Computed values

| formula | case | functional | remark | local s spin magnetization inside the PAW sphere [electrons] | l = 1 projected spin population in the atom's PAW augmentation sphere [electrons] | d-orbital spin population in the atom's PAW sphere [electrons] |
|---|---|---|---|---|---|---|
| amorphous-phase InGaZnO4 | Ga atom (neighbours O at 1.81, 1.81 and 1.84 Å; nearest metal Ga at 2.99 Å; 1.78 Å from the defect) at an O vacancy (charge +1; the missing O was bonded to 2 Ga and 1 Zn; nearest metals Ga at 1.7 Å, Ga at 1.8 Å, Zn at 2.0 Å, In at 3.7 Å and Zn at 3.8 Å) | r²SCAN | a learned potential made the glass; this form is never the stable one in HSE06 | 0.040 | 0.053 | 0.011 |